1. AgPN2 (#122), temperature: 900, bands: hse06, carriers: holes, doping: 19: AMSET without the carriers' screening of phonons (r2SCAN's bands fitted to HSE06's, with spin-orbit coupling) p-type carrier mobility at 900 K computed with AMSET 2 cm² V⁻¹ s⁻¹, AMSET hole mobility along the second-best axis at 900 K 2 cm² V⁻¹ s⁻¹, relative contribution of polar optical phonons to hole scattering in the pure crystal at 900 K 98 %, Fröhlich scattering rate for holes in the pristine material at 900 K 331.4 per ps, μp from AMSET at 900 K and 10¹⁹ holes/cm³ 2 cm² V⁻¹ s⁻¹, p-type conductivity at p = 10¹⁹ cm⁻³ and 900 K (AMSET) 3 S/cm
2. LaAgOS (P4/nmm): AMSET without the carriers' screening of phonons (r2SCAN's bands fitted to HSE06's, with spin-orbit coupling) p-type carrier mobility at 900 K computed with AMSET 2 cm² V⁻¹ s⁻¹, p-type PF_max (AMSET, 900 K) 4.3 μW/(cm K²), Seebeck coefficient calculated with AMSET at 900 K and a hole concentration of 10¹⁹ cm⁻³ 500 μV/K, figure of merit zT at 900 K and optimal hole doping, using an assumed value of κl 0.32, AMSET hole mobility along the second-best axis at 900 K 2 cm² V⁻¹ s⁻¹, Fröhlich scattering rate for holes in the pristine material at 900 K 710.2 per ps
3. Sr3P4 (Fdd2), temperature: 900, bands: hse06, carriers: holes, doping: 19: AMSET without the carriers' screening of phonons (r2SCAN's bands fitted to HSE06's, with spin-orbit coupling) p-type carrier mobility at 900 K computed with AMSET 1 cm² V⁻¹ s⁻¹, AMSET hole mobility along the second-best axis at 900 K 2 cm² V⁻¹ s⁻¹, relative contribution of polar optical phonons to hole scattering in the pure crystal at 900 K 94 %, Fröhlich scattering rate for holes in the pristine material at 900 K 445.5 per ps, μp from AMSET at 900 K and 10¹⁹ holes/cm³ 1 cm² V⁻¹ s⁻¹, p-type conductivity at p = 10¹⁹ cm⁻³ and 900 K (AMSET) 2 S/cm
4. ZrOTe (#129): AMSET without the carriers' screening of phonons (r2SCAN's bands fitted to HSE06's, with spin-orbit coupling) p-type carrier mobility at 900 K computed with AMSET 17 cm² V⁻¹ s⁻¹, p-type PF_max (AMSET, 900 K) 32.7 μW/(cm K²), Seebeck coefficient calculated with AMSET at 900 K and a hole concentration of 10¹⁹ cm⁻³ 448 μV/K, figure of merit zT at 900 K and optimal hole doping, using an assumed value of κl 1.05, AMSET hole mobility along the second-best axis at 900 K 22 cm² V⁻¹ s⁻¹, Fröhlich scattering rate for holes in the pristine material at 900 K 166.6 per ps
5. rock-salt magnesium sulfide: AMSET without the carriers' screening of phonons (r2SCAN's bands fitted to HSE06's, with spin-orbit coupling) p-type carrier mobility at 900 K computed with AMSET 2 cm² V⁻¹ s⁻¹, p-type PF_max (AMSET, 900 K) 13.8 μW/(cm K²), Seebeck coefficient calculated with AMSET at 900 K and a hole concentration of 10¹⁹ cm⁻³ 576 μV/K, figure of merit zT at 900 K and optimal hole doping, using an assumed value of κl 0.78, AMSET hole mobility along the second-best axis at 900 K 2 cm² V⁻¹ s⁻¹, Fröhlich scattering rate for holes in the pristine material at 900 K 618.2 per ps
6. ordered Cd0.25Zn0.75S (#215): AMSET without the carriers' screening of phonons (r2SCAN's bands fitted to HSE06's, with spin-orbit coupling) p-type carrier mobility at 900 K computed with AMSET 6 cm² V⁻¹ s⁻¹, p-type PF_max (AMSET, 900 K) 22.7 μW/(cm K²), Seebeck coefficient calculated with AMSET at 900 K and a hole concentration of 10¹⁹ cm⁻³ 552 μV/K, figure of merit zT at 900 K and optimal hole doping, using an assumed value of κl 1.04, AMSET hole mobility along the second-best axis at 900 K 6 cm² V⁻¹ s⁻¹, Fröhlich scattering rate for holes in the pristine material at 900 K 311.7 per ps
7. Sn3RbAs3 (#62), temperature: 900, bands: hse06, carriers: holes, doping: 19: AMSET without the carriers' screening of phonons (r2SCAN's bands fitted to HSE06's, with spin-orbit coupling) p-type carrier mobility at 900 K computed with AMSET 11 cm² V⁻¹ s⁻¹, AMSET hole mobility along the second-best axis at 900 K 14 cm² V⁻¹ s⁻¹, relative contribution of polar optical phonons to hole scattering in the pure crystal at 900 K 82 %, Fröhlich scattering rate for holes in the pristine material at 900 K 145.1 per ps, μp from AMSET at 900 K and 10¹⁹ holes/cm³ 10 cm² V⁻¹ s⁻¹, p-type conductivity at p = 10¹⁹ cm⁻³ and 900 K (AMSET) 16 S/cm
8. CdCa3O4 (#59): AMSET without the carriers' screening of phonons (r2SCAN's bands fitted to HSE06's, with spin-orbit coupling) p-type carrier mobility at 900 K computed with AMSET 1 cm² V⁻¹ s⁻¹, p-type PF_max (AMSET, 900 K) 6.1 μW/(cm K²), Seebeck coefficient calculated with AMSET at 900 K and a hole concentration of 10¹⁹ cm⁻³ 583 μV/K, figure of merit zT at 900 K and optimal hole doping, using an assumed value of κl 0.46, AMSET hole mobility along the second-best axis at 900 K 0.0 cm² V⁻¹ s⁻¹, Fröhlich scattering rate for holes in the pristine material at 900 K 757.6 per ps
9. In2Ba3Te2S4 (#44), temperature: 900, bands: hse06, carriers: holes, doping: 19: AMSET without the carriers' screening of phonons (r2SCAN's bands fitted to HSE06's, with spin-orbit coupling) p-type carrier mobility at 900 K computed with AMSET 2 cm² V⁻¹ s⁻¹, AMSET hole mobility along the second-best axis at 900 K 1 cm² V⁻¹ s⁻¹, relative contribution of polar optical phonons to hole scattering in the pure crystal at 900 K 97 %, Fröhlich scattering rate for holes in the pristine material at 900 K 931.1 per ps, μp from AMSET at 900 K and 10¹⁹ holes/cm³ 2 cm² V⁻¹ s⁻¹, p-type conductivity at p = 10¹⁹ cm⁻³ and 900 K (AMSET) 3 S/cm
10. Sn2Zn3O7 (#36): AMSET without the carriers' screening of phonons (r2SCAN's bands fitted to HSE06's, with spin-orbit coupling) p-type carrier mobility at 900 K computed with AMSET 0.0 cm² V⁻¹ s⁻¹, p-type PF_max (AMSET, 900 K) 1.0 μW/(cm K²), Seebeck coefficient calculated with AMSET at 900 K and a hole concentration of 10¹⁹ cm⁻³ 613 μV/K, figure of merit zT at 900 K and optimal hole doping, using an assumed value of κl 0.09, AMSET hole mobility along the second-best axis at 900 K 0.0 cm² V⁻¹ s⁻¹, Fröhlich scattering rate for holes in the pristine material at 900 K 1697.9 per ps
11. Ga4SrSe7 (#7), temperature: 900, bands: hse06, carriers: holes, doping: 19: AMSET without the carriers' screening of phonons (r2SCAN's bands fitted to HSE06's, with spin-orbit coupling) p-type carrier mobility at 900 K computed with AMSET 1 cm² V⁻¹ s⁻¹, AMSET hole mobility along the second-best axis at 900 K 0.0 cm² V⁻¹ s⁻¹, relative contribution of polar optical phonons to hole scattering in the pure crystal at 900 K 96 %, Fröhlich scattering rate for holes in the pristine material at 900 K 787.3 per ps, μp from AMSET at 900 K and 10¹⁹ holes/cm³ 1 cm² V⁻¹ s⁻¹, p-type conductivity at p = 10¹⁹ cm⁻³ and 900 K (AMSET) 1 S/cm
12. BeAg2SiTe4 (#82): AMSET without the carriers' screening of phonons (r2SCAN's bands fitted to HSE06's, with spin-orbit coupling) p-type carrier mobility at 900 K computed with AMSET 34 cm² V⁻¹ s⁻¹, p-type PF_max (AMSET, 900 K) 21.0 μW/(cm K²), Seebeck coefficient calculated with AMSET at 900 K and a hole concentration of 10¹⁹ cm⁻³ 416 μV/K, figure of merit zT at 900 K and optimal hole doping, using an assumed value of κl 1.05, AMSET hole mobility along the second-best axis at 900 K 34 cm² V⁻¹ s⁻¹, Fröhlich scattering rate for holes in the pristine material at 900 K 80.8 per ps
13. La2GeCl2 (#164): AMSET without the carriers' screening of phonons (r2SCAN's bands fitted to HSE06's, with spin-orbit coupling) p-type carrier mobility at 900 K computed with AMSET 2 cm² V⁻¹ s⁻¹, p-type PF_max (AMSET, 900 K) 10.8 μW/(cm K²), Seebeck coefficient calculated with AMSET at 900 K and a hole concentration of 10¹⁹ cm⁻³ 250 μV/K, figure of merit zT at 900 K and optimal hole doping, using an assumed value of κl 0.72, AMSET hole mobility along the second-best axis at 900 K 2 cm² V⁻¹ s⁻¹, Fröhlich scattering rate for holes in the pristine material at 900 K 560.5 per ps
14. CuZn2GaTe4 (I-42m), temperature: 900, carriers: holes, doping: 19: AMSET, without screening, in r2SCAN with spin-orbit coupling p-type carrier mobility at 900 K computed with AMSET 29 cm² V⁻¹ s⁻¹, Seebeck coefficient calculated with AMSET at 900 K and a hole concentration of 10¹⁹ cm⁻³ 425 μV/K, p-type PF_max (AMSET, 900 K) 21.7 μW/(cm K²)
15. ZnCdGe2P4 (#82): AMSET without the carriers' screening of phonons (r2SCAN's bands fitted to HSE06's, with spin-orbit coupling) p-type carrier mobility at 900 K computed with AMSET 47 cm² V⁻¹ s⁻¹, p-type PF_max (AMSET, 900 K) 57.2 μW/(cm K²), Seebeck coefficient calculated with AMSET at 900 K and a hole concentration of 10¹⁹ cm⁻³ 486 μV/K, figure of merit zT at 900 K and optimal hole doping, using an assumed value of κl 2.05, AMSET hole mobility along the second-best axis at 900 K 45 cm² V⁻¹ s⁻¹, Fröhlich scattering rate for holes in the pristine material at 900 K 57.6 per ps
16. Ba3CO3Cl4 (#62): AMSET without the carriers' screening of phonons (r2SCAN's bands fitted to HSE06's, with spin-orbit coupling) p-type carrier mobility at 900 K computed with AMSET 0.0 cm² V⁻¹ s⁻¹, p-type PF_max (AMSET, 900 K) 0.2 μW/(cm K²), Seebeck coefficient calculated with AMSET at 900 K and a hole concentration of 10¹⁹ cm⁻³ 552 μV/K, figure of merit zT at 900 K and optimal hole doping, using an assumed value of κl 0.02, AMSET hole mobility along the second-best axis at 900 K 0.0 cm² V⁻¹ s⁻¹, Fröhlich scattering rate for holes in the pristine material at 900 K 3364.0 per ps
17. InZn2AgS4 (#31), temperature: 900, bands: hse06, carriers: holes, doping: 19: AMSET without the carriers' screening of phonons (r2SCAN's bands fitted to HSE06's, with spin-orbit coupling) p-type carrier mobility at 900 K computed with AMSET 3 cm² V⁻¹ s⁻¹, AMSET hole mobility along the second-best axis at 900 K 3 cm² V⁻¹ s⁻¹, relative contribution of polar optical phonons to hole scattering in the pure crystal at 900 K 94 %, Fröhlich scattering rate for holes in the pristine material at 900 K 369.0 per ps, μp from AMSET at 900 K and 10¹⁹ holes/cm³ 3 cm² V⁻¹ s⁻¹, p-type conductivity at p = 10¹⁹ cm⁻³ and 900 K (AMSET) 5 S/cm
18. HgMgSi2P4 (#82): AMSET without the carriers' screening of phonons (r2SCAN's bands fitted to HSE06's, with spin-orbit coupling) p-type carrier mobility at 900 K computed with AMSET 8 cm² V⁻¹ s⁻¹, p-type PF_max (AMSET, 900 K) 28.6 μW/(cm K²), Seebeck coefficient calculated with AMSET at 900 K and a hole concentration of 10¹⁹ cm⁻³ 585 μV/K, figure of merit zT at 900 K and optimal hole doping, using an assumed value of κl 1.57, AMSET hole mobility along the second-best axis at 900 K 8 cm² V⁻¹ s⁻¹, Fröhlich scattering rate for holes in the pristine material at 900 K 166.8 per ps
19. Zn5Se4S (R3m): AMSET without the carriers' screening of phonons (r2SCAN's bands fitted to HSE06's, with spin-orbit coupling) p-type carrier mobility at 900 K computed with AMSET 7 cm² V⁻¹ s⁻¹, p-type PF_max (AMSET, 900 K) 9.1 μW/(cm K²), Seebeck coefficient calculated with AMSET at 900 K and a hole concentration of 10¹⁹ cm⁻³ 439 μV/K, figure of merit zT at 900 K and optimal hole doping, using an assumed value of κl 0.45, AMSET hole mobility along the second-best axis at 900 K 9 cm² V⁻¹ s⁻¹, Fröhlich scattering rate for holes in the pristine material at 900 K 236.2 per ps
20. Sc4C3 (#220), temperature: 900, carriers: holes, doping: 19: AMSET, without screening, in r2SCAN with spin-orbit coupling p-type carrier mobility at 900 K computed with AMSET 78 cm² V⁻¹ s⁻¹, Seebeck coefficient calculated with AMSET at 900 K and a hole concentration of 10¹⁹ cm⁻³ 339 μV/K, p-type PF_max (AMSET, 900 K) 29.1 μW/(cm K²)
21. lead metasilicate (#148): AMSET without the carriers' screening of phonons (r2SCAN's bands fitted to HSE06's, with spin-orbit coupling) p-type carrier mobility at 900 K computed with AMSET 9 cm² V⁻¹ s⁻¹, p-type PF_max (AMSET, 900 K) 2.8 μW/(cm K²), Seebeck coefficient calculated with AMSET at 900 K and a hole concentration of 10¹⁹ cm⁻³ 331 μV/K, figure of merit zT at 900 K and optimal hole doping, using an assumed value of κl 0.21, AMSET hole mobility along the second-best axis at 900 K 8 cm² V⁻¹ s⁻¹, Fröhlich scattering rate for holes in the pristine material at 900 K 346.4 per ps
22. SnCaBa (#62): AMSET without the carriers' screening of phonons (r2SCAN's bands fitted to HSE06's, with spin-orbit coupling) p-type carrier mobility at 900 K computed with AMSET 4 cm² V⁻¹ s⁻¹, p-type PF_max (AMSET, 900 K) 5.7 μW/(cm K²), Seebeck coefficient calculated with AMSET at 900 K and a hole concentration of 10¹⁹ cm⁻³ 97 μV/K, figure of merit zT at 900 K and optimal hole doping, using an assumed value of κl 0.43, AMSET hole mobility along the second-best axis at 900 K 5 cm² V⁻¹ s⁻¹, Fröhlich scattering rate for holes in the pristine material at 900 K 327.9 per ps
23. chalcopyrite-type zinc silicon phosphide: AMSET without the carriers' screening of phonons (r2SCAN's bands fitted to HSE06's, with spin-orbit coupling) p-type carrier mobility at 900 K computed with AMSET 41 cm² V⁻¹ s⁻¹, p-type PF_max (AMSET, 900 K) 57.5 μW/(cm K²), Seebeck coefficient calculated with AMSET at 900 K and a hole concentration of 10¹⁹ cm⁻³ 498 μV/K, figure of merit zT at 900 K and optimal hole doping, using an assumed value of κl 1.92, AMSET hole mobility along the second-best axis at 900 K 40 cm² V⁻¹ s⁻¹, Fröhlich scattering rate for holes in the pristine material at 900 K 62.7 per ps
24. ZnNa4P2 (#166): AMSET without the carriers' screening of phonons (r2SCAN's bands fitted to HSE06's, with spin-orbit coupling) p-type carrier mobility at 900 K computed with AMSET 2 cm² V⁻¹ s⁻¹, p-type PF_max (AMSET, 900 K) 8.3 μW/(cm K²), Seebeck coefficient calculated with AMSET at 900 K and a hole concentration of 10¹⁹ cm⁻³ 582 μV/K, figure of merit zT at 900 K and optimal hole doping, using an assumed value of κl 0.56, AMSET hole mobility along the second-best axis at 900 K 2 cm² V⁻¹ s⁻¹, Fröhlich scattering rate for holes in the pristine material at 900 K 612.7 per ps